According to DFT (LDA), InBi in P4/nmm has a density of states within about 0.2 eV of the Fermi level of 0.273 states/eV per atom and a mean Fermi velocity of 5.986 10⁵ m/s.

According to DFT (r2SCAN), BaS<sub>2</sub> in Immm (biaxially strained by +1.2% in the (010) plane) has a lowest optical phonon at the zone centre (negative if imaginary) of 97.83 cm⁻¹.

At the DFT (r2SCAN) level, ZrCo<sub>5</sub> in F-43m shows a formation energy of -0.13 eV per atom.

According to PET-OMAD-S (machine-learned potential), AgZnVS<sub>4</sub> in I-4 has a volume of 21.8 Å³ per atom.

According to PET-OMat-S (machine-learned potential), KSe in P6<sub>3</sub>/mmc (keeping the KTe lattice) (remark: without LO-TO splitting) has a highest zone-center phonon of 242 cm⁻¹.

According to revTPSS, MgHfNiZn in F-43m has a volume of 15.3 Å³ per atom.

At the DFT (r2SCAN) level, HP-Bi<sub>2</sub>O<sub>3</sub> in P31c (biaxially strained by +0.8% in the (10-10) plane) shows a mean electronic relative permittivity of 6.285 and a long-wavelength refractive index (mean over directions) of 2.507. Experiment gives unstrained Bi2O3 (monoclinic, P21/c) a refractive index of 2.45 (at 589 nm, only one index listed).

At the AM05 level, MgCd<sub>4</sub>Te<sub>2</sub>Se<sub>3</sub> in P1 (remark: doubtful: it includes the strain energy of another functional's geometry) shows a formation energy of -0.61 eV per atom.

At the AM05 level, CaF2-type CoSi<sub>2</sub> (biaxially strained by -1% in the (001) plane) shows a resistivity times mean free path, ρλ (in the basal plane) of 9.274 10⁻¹⁶ Ω m², a resistivity times mean free path, ρλ (along c) of 8.910 10⁻¹⁶ Ω m², an energy relative to the unstrained cell of 1.892 meV/atom and a mean in-plane stress, positive in tension of -2.361 GPa.

According to DFT (PBEsol), Ca2BiSb2 in Immm (remark: without LO-TO splitting) has a highest zone-center phonon of 186 cm⁻¹.

At the HISS level, Rb<sub>2</sub>PBr<sub>5</sub> in I4mm (remark: without LO-TO splitting) shows a highest zone-center phonon of 412 cm⁻¹.

According to HSE12, Co<sub>2</sub>Si<sub>2</sub>Ge in P-3m1 (keeping the Co<sub>2</sub>Ga<sub>2</sub>Ge lattice) has a calculated band gap of 0.00 eV.